First-principles data

- InAuCa (Pnma), (100) slab, film 10.9 angstroms in thickness: HSE06 work function Φ 2.8 eV